Simulation summary

Calculations on HBr on the fluorinated hexagonal La2O3(0001) surface (F coverage 15.0 per nm²) (coverage 0.83 per nm², reacted: split into Br (on La) and H (on F), 1 Br-H bond opened) with ωB97M-V//r2SCAN+rVV10 (remark: not checked against measurements; one of several forms of this termination; the surface is metastable, as it has a lower form; other products may be lower) yield a reactive adsorption energy from the gas (negative if exothermic) of -0.50 eV.
Calculations on atomic N adsorbed on α-quartz SiO2(10-10) with 7.6 vicinal silanols per nm² (coverage 0.76 per nm², reacted: NH (with H from the surface, on O)) with HSE06-D3//r2SCAN+rVV10 (remark: the same calculation in r2SCAN+rVV10 missed its lab check; other products may be lower) yield a reactive adsorption energy from the gas (negative if exothermic) of -1.59 eV.